First-principles data

formula  system  method  remark  result
hydrogenated amorphous Si network (H12Si108) in which 10% of the atoms are H  reaction Si-H + H2 → Si-H + H2 of one molecule with one Si-H bond, at one 1.5 Å bond picked for a low transition state, with the attacked Si bonded to 1 H and 3 Si, and the leaving H to 1 Si  r2SCAN+rVV10  this method missed its lab check on reaction energies; a learned potential made the glass; some cells of the glass have a lower form; an exchange, so it measures only a rearrangement of the glass  free energy change of the reaction at 25 °C with the by-product evolved as gas and every gaseous species at 1 bar 0.00 eV; free energy change of the reaction at 400 °C with the by-product evolved as gas and every gaseous species at 1 bar 0.00 eV; free energy change of the reaction at 900 °C with the by-product evolved as gas and every gaseous species at 1 bar 0.00 eV
aqueous half-reaction [MoO(H2O)5]²⁺ + e⁻ ⇌ [Mo(OH)2(H2O)4]⁺  -  PBE0-D3(BJ)/SMD//B3LYP-D4 with 12 explicit outer waters  the method's mean absolute error on like measurements is 0.19 V; a structure keeps a stray imaginary mode  standard redox potential (vs. SHE) 0.20 V
fluorinated wurtzite ZnO(10-10), with 11.9 F per nm²  surface F atom (bonded to Hf of the adsorbate; level with the adsorbate-free surface's top heavy atom) beside reacted HfCl4 (split into Cl3Hf (on F, O and Zn) and Cl (on Zn)), at a coverage of 0.75/nm²  r2SCAN on r2SCAN+rVV10 geometries  the surface is metastable, as it has a lower form; other products may be lower  initial-state Bader charge of F (no core hole) -0.73 e; Bader charge of F with the core hole (hole charge included) 0.00 e
bare W(110)  reaction MoCl5 → MoCl4* + Cl* at a full inhibitor layer of C6H6 (bound by C6H6 → C6H5* + ½ H2; 2.7 per nm²), less one molecule per cell,, 1.48 nm² cell, gas at 10 Pa  transition-state theory on r2SCAN+rVV10  not checked against measurements; from a constrained structure, not a true saddle; the product can fall back, so it assumes a further step that takes 1 s; with estimated vibrations  log10 of the site-normalized net reaction rate in s⁻¹ at 250 °C, with competing channels neglected -0.1; log10 of the site-normalized net reaction rate in s⁻¹ at 400 °C, with competing channels neglected 0.2; log10 of the site-normalized net reaction rate in s⁻¹ at 550 °C, with competing channels neglected 0.3